manaksite (KNaMnSi4O10) by r2SCAN+U => ΔEf -2.87 eV atom⁻¹
Co2BeB3 (space group P6/mmm, #191) by r²SCAN => ΔEf -0.20 eV atom⁻¹
TiO2-B by r2SCANh => ΔEf -3.37 eV atom⁻¹ [expt.: TiO2 (rutile, P42/mnm): formation enthalpy -912 kJ/mol (298 K)]
MoGaGe (space group P3_212, #153) by r²SCAN => ΔEf -0.14 eV atom⁻¹
UOsSi (space group Pnma, #62) by r²SCAN => ΔEf -0.52 eV atom⁻¹
ordered Na0.5Li0.5Si (space group C2/c, #15) by r²SCAN => ΔEf -0.11 eV atom⁻¹
L10 FeNi (space group P4/mmm, #123) by PBE => ΔEf -0.07 eV atom⁻¹
ZnVO3 (space group Cmcm, #63) by PBEsol => ΔEf -2.01 eV atom⁻¹
Mg2Fe(CN)6 (space group P-31m, #162) by r²SCAN => ΔEf -0.23 eV atom⁻¹
Hg3Te2Cl2 (space group I2_13, #199) by r2SCAN+D3 => ΔEf -0.55 eV atom⁻¹
TeO2 (space group P2_1, #4) by HSE06 => ΔEf -0.91 eV atom⁻¹ [expt.: TeO2 (P41212): formation enthalpy -77.3 kcal/mol (298 K)]
LaCrC2 (space group Amm2, #38) by r²SCAN => ΔEf -0.17 eV atom⁻¹
Ba3Sr3Ta2O11 (space group P1, #1) by HSE06 => ΔEf -2.98 eV atom⁻¹
FeNi3 (space group P63/mmc) by PBE => ΔEf -0.08 eV atom⁻¹
Fe2RuIrAl (space group I4mm, #107) by r²SCAN => ΔEf -0.40 eV atom⁻¹
LiNiPO4 (space group Pc, #7) by r2SCAN+U => ΔEf -2.17 eV atom⁻¹
LiNi2NbO6 (space group R3, #146) by r²SCAN => ΔEf -1.86 eV atom⁻¹
Ba2GaNbO6 (space group P6_3/mmc, #194) by r2SCANh => ΔEf -2.94 eV atom⁻¹
Rh2HfSn (space group Fm-3m) by r²SCAN => ΔEf -0.80 eV atom⁻¹
PaPS (space group I4/mmm, #139) by r²SCAN => ΔEf -1.53 eV atom⁻¹
NaBa4CuO4(CO3)2 (space group I-42m, #121) by HSE06 => ΔEf -2.15 eV atom⁻¹
Th2CF2 (space group P-3m1, #164) by r2SCAN+rVV10 => ΔEf -2.48 eV atom⁻¹
CaY2Te4 (space group P-3m1, #164) by r2SCAN+rVV10 => ΔEf -1.69 eV atom⁻¹
LaSbSe (space group Pnma, #62) by r2SCAN+rVV10 => ΔEf -1.77 eV atom⁻¹